crystal & symmetry & case & functional & average DOS within approximately ±0.2 eV of the Fermi level [states/eV per atom] \\
\hline
HfAu$_{2}$Zn intermetallic & Fm-3m & (110) slab, 6.9-Å-thick slab & r2SCAN meta-GGA & 0.581 \\
ScZr$_{4}$In intermetallic & Cmmm & (010) slab, 14.1-Å-thick slab & r2SCAN meta-GGA & 1.497 \\
strontium aluminum silicide (Sr$_{3}$Al$_{2}$Si$_{2}$) & Immm & (010) slab, 7.1-Å-thick slab & DFT (PBEsol) & 0.622 \\
zirconium molybdenum nitride (ZrMoN$_{2}$) & Pnma & (010) slab, 7.6-Å-thick slab & HSE06 hybrid DFT & 0.273 \\